Calculated properties

At the r2SCAN+rVV10 level, GaSbSe (Cm) (at p = 1 GPa) shows a m$_{e}$* of 0.55 m_0.